{"compound": "K2Cu9CdV6O26", "space_group": "Pm", "method": "r2SCAN+U", "energy separation between spin-up and spin-down conduction band minima [eV]": 0.09}